Simulation summary

intermetallic LaMgPdAg in #160
functional: DFT-r2SCAN
bulk elastic modulus: 64 GPa

Sc6AgZn5 in Cmmm
functional: DFT-r2SCAN
bulk elastic modulus: 83 GPa

MnRh in Pm-3m
functional: DFT-r2SCAN
bulk elastic modulus: 174 GPa

BaSc₂(SeO₃)₄ in #2
functional: DFT-r2SCAN
bulk elastic modulus: 43 GPa

lithium copper tungsten oxide Li₂CuW₂O₈ in #2
functional: DFT-r2SCAN
bulk elastic modulus: 91 GPa

PuH₂Cl in #166
functional: r²SCAN+rVV10
bulk elastic modulus: 38 GPa

LaRhGa in Pnma
functional: DFT-r2SCAN
bulk elastic modulus: 89 GPa

niobium sulfide Nb₂S in #129
functional: r²SCAN+rVV10
bulk elastic modulus: 101 GPa

titanium indium nitride Ti₂InN in #166
functional: DFT-r2SCAN
bulk elastic modulus: 143 GPa

intermetallic ScMgInAl in #47
functional: DFT-r2SCAN
bulk elastic modulus: 70 GPa

YSe2S in Cmcm
functional: r²SCAN+rVV10
bulk elastic modulus: 60 GPa

CoPdGa2 in P4/mmm
functional: DFT-r2SCAN
bulk elastic modulus: 168 GPa